First-principles data

wurtzite AlN (space group P63mc, No. 186), antisite N on the Al sublattice (NAl), charge state -3, total spin 1/2, approximate point group C1; PBEsol on HSE06 geometries; summed spin population Σρ(Al) 0.09 electrons; summed spin population Σρ(N) 0.91 electrons
corundum (Al2O3), H–H complex (H_i–H_i), charge state +1, total spin 1/2, approximate point group C1; HSE06 hybrid DFT (remark: this charge is never the stable one); summed spin population Σρ(Al) 0.01 electrons; summed spin population Σρ(H) 0.56 electrons; summed spin population Σρ(O) 0.43 electrons
quartz (O2Si) (space group P3221, No. 154), Al–F complex (Al_Si–F_i), charge state +1, total spin 1/2, approximate point group C1; DD-PBE0 on HSE06 geometries (remark: a lower, rearranged state exists; HSE06, which gave the structure, may spread the hole too far); summed spin population Σρ(Al) -0.02 electrons; summed spin population Σρ(F) 0.00 electrons; summed spin population Σρ(O) 1.03 electrons; summed spin population Σρ(Si) -0.02 electrons
monoclinic HfO2 (space group P21/c, No. 14), Al–F complex (AlHf–FO), +1 charge state, spin-1/2, at the O site with 3 Hf neighbors at an average distance of 2.08 Å, near-C1 symmetry; HSE06 hybrid DFT (remark: a lower, rearranged state exists); summed spin population Σρ(Al) 0.00 electrons; summed spin population Σρ(F) 0.00 electrons; summed spin population Σρ(Hf) -0.03 electrons; summed spin population Σρ(O) 1.03 electrons
diamond cubic Si (space group Fd-3m, No. 227), Al–Fe complex (Al_Si–Fe_i), spin-3/2 center with charge 0, near-Cs symmetry; r2SCAN on HSE06 geometries; summed spin population Σρ(Al) 0.06 electrons; summed spin population Σρ(Fe) 2.60 electrons; summed spin population Σρ(Si) 0.34 electrons
4H-CSi, Al–vacancy complex (AlSi–VC), 4H polytype, Si(h) and C(k) sites, q = -2, S = 1/2, symmetry ~Cs; DD-PBE0 on HSE06 geometries; summed spin population Σρ(Al) 0.10 electrons; summed spin population Σρ(C) 0.30 electrons; summed spin population Σρ(Si) 0.60 electrons
beta-N4Si3 (space group P63/m, No. 176), Al–C complex (AlSi–CN), +1 charge state, spin-1/2, at the N site with 3 Si neighbors at an average distance of 1.73 Å, near-C1 symmetry; r2SCAN on HSE06 geometries; summed spin population Σρ(Al) 0.06 electrons; summed spin population Σρ(C) 0.58 electrons; summed spin population Σρ(N) 0.31 electrons; summed spin population Σρ(Si) 0.05 electrons